Calculated properties

| formula | symmetry | method | remark | result |
|---|---|---|---|---|
| HoNiSi3 | Cmmm, #65 | r²SCAN | 4f moments left out | net magnetic moment 0.0 μB/atom |
| AlGeSe | R-3m | HSE06 | - | calculated band gap 1.4 eV |
| KAgO2 | Cmcm, #63 | an independent-particle absorption spectrum (r2SCAN, shifted to HSE06's gap) | - | electronic permittivity by independent particles 4.02; long-wave birefringence by independent particles 0.695; long-wave refractive index by independent particles 2.00; Abbe number 11.2; calculated height of the onset of absorption above the band gap 0.62 eV |
| CaPdSn | F-43m, #216 | r²SCAN | - | width of the hyperbolic range of photon energy 0.00 eV; chroma C* 7; lightness L* 64; redness a* 6; yellowness b* -3; least plasma energy over polarisations 5.27 eV |
| LaZrF7 | P2_1, #4 | HSE06 | - | calculated least direct gap 8.60 eV |
| LuNi2In7 | I4/mmm, #139 | r²SCAN | - | density 8.65 g/cm³; energy above competing phases -15 meV/atom; cohesive energy 3.35 eV/atom; states at Fermi level 0.31 per eV per atom |
| Hf2AsS2 | R-3m, #166 | r²SCAN | - | spin polarisation of the current, negative for the minority spin 0.0 %; mean plasma frequency within the layers 4.29 eV |
| Li2BaPd2 | P4/mmm | PBEsol | - | formation energy -0.4 eV/atom |
| double perovskite Cs2NaScBr6 | - | HSE06 | - | calculated least direct gap 4.54 eV |
| La4P3Se | Pm-3m, #221 | r²SCAN | - | resistivity at 300 K of a square wire 8 nm wide in r2SCAN 52.4 μΩ cm |
| BaThN2 | P6_3/mmc, #194 | r2SCAN with spin-orbit coupling | - | inversion energy by r2SCAN (negative if inverted) 0.67 eV |
| YAu8 | I4/mmm, #139 | r²SCAN | - | net magnetic moment 0.0 μB/atom |
| Au9Cd2 | P-1, #2 | r²SCAN | - | net magnetic moment 0.0 μB/atom |
| K2Pb2O3 | R32, #155 | HSE06 | - | calculated band gap 2.5 eV |
| CsGaH4 | P2_13, #198 | r²SCAN | - | volume 20 Å³/atom |
| ZnPtTeO6 | P312 | HSE06 | - | net magnetic moment 0.0 μB/atom |